Calculated properties

| Formula | Space group | Method | Intrinsic Saa(600 K) [μV/K] | Intrinsic Saa(900 K) [μV/K] | Intrinsic Seebeck coefficient along the c axis at 600 K [μV/K] | Intrinsic Seebeck coefficient along the c axis at 900 K [μV/K] |
|---|---|---|---|---|---|---|
| Hf2Ru3Sb2 | No. 160 | HSE06 with spin–orbit coupling | 718 | 519 | 651 | 450 |